With DFT-r2SCAN, we obtain for CsF₃Zn (P6₃/mmc) a distance to the next valence band of 0.00 eV.